Fe substituting for vanadium in Cr2VO6 in P42/mnm (substituted fraction x = 1/4) was studied in PBEsol, where its energy of substitution equals 4.00 eV.
Within SevenNet-0 (machine-learned potential), O substituting for N (next to 2 Hf, 2 Ti and 2 Zr) in TiZrHf2N4 in I4/mmm (substituted fraction x = 1/16) is found to have an energy of substitution of -1.16 eV.
Sn substituting for In (site 2 of 4) in In4TeSe2S in P3m1 (substituted fraction x = 1/16) was studied in PBE+D3(BJ), where its energy of substitution equals 0.96 eV.
Ge substituting for In (next to 4 As) in AlIn2As2Sb in Imm2 (substituted fraction x = 1/10) was studied in PBEsol (remark: doubtful), where its energy of substitution equals 0.82 eV.
Within PBEsol, V substituting for Ti in Na2CuTiS4 in P-6m2 (1 in 4) is found to have an energy of substitution of 0.97 eV.
Within MACE-MPA-0 (machine-learned potential), N substituting for O (next to 2 Ru) in RuTiSr2O6 in P4/mmm (substituted fraction x = 1/24) is found to have an energy of substitution of 2.35 eV.
Within r²SCAN+rVV10, Al substituting for Sn in SnS2 in I41/amd (substituted fraction x = 1/8) (remark: doubtful: it includes the strain energy of another functional's geometry) is found to have an energy of substitution of -0.40 eV.
Within PBEsol, Ni substituting for Fe (site 2 of 2) in PdPtFe6 in P4/mmm (substituted fraction x = 1/24) is found to have an energy of substitution of -0.42 eV.
Within SevenNet-l3i5 (machine-learned potential), F substituting for N (next to 6 Zr) in Zr4Hf3N7 in P-1 (substituted fraction x = 1/14) is found to have an energy of substitution of -0.22 eV.
Within r²SCAN+rVV10, Sb substituting for Se (next to 3 Ti) in SnTiSe4 in P-3m1 (substituted fraction x = 1/16) (remark: doubtful: it includes the strain energy of another functional's geometry) is found to have an energy of substitution of 2.06 eV.
Sb substituting for Nb in OsNbLi2O6 in R-3 (substituted fraction x = 1/4) was studied in LDA (remark: doubtful: it includes the strain energy of another functional's geometry), where its energy of substitution equals 5.86 eV.
Within LDA, Ge substituting for In in InSb in P3m1 (substituted fraction x = 1/18) (remark: doubtful: it includes the strain energy of another functional's geometry) is found to have an energy of substitution of 0.85 eV.
Si substituting for Al (site 3 of 3) in AlInPSb in P1 (substituted fraction x = 1/6) was studied in SevenNet-l3i5 (machine-learned potential), where its energy of substitution equals 1.25 eV.
W at a substitutional site in Mo (substituted fraction x = 1/32) was studied in PBE (remark: doubtful), where its energy of substitution equals -0.01 eV.
Within r2SCAN, P substituting for As in beta-BaZn2As2 in I4/mmm (1 in 10) is found to have an energy of substitution of 0.03 eV.
Within r²SCAN+rVV10, W substituting for Sb in PbSb2O6 in P-31m (substituted fraction x = 1/12) is found to have an energy of substitution of -1.60 eV.